c-silicon, nitrogen–carbon defect pair (N(Si)–C(i)), charge -1, C1 symmetry, local vibrational mode: the 3rd highest of 5; HSE06 at r2SCAN's lattice; harmonic frequency calculated in the 64-atom host supercell with one k-point: 683 cm⁻¹